Calculated properties

Ca2AgN (space group Cmcm), (0 0 1) face, 14.6 Å film; optB88-vdW; E_vac − EF: 3.11 eV